BaAg₂SiTeSe₃ (space group #1)
functional: r2SCAN+rVV10
remark: without LO-TO splitting
ω_max(Γ): 413 cm-1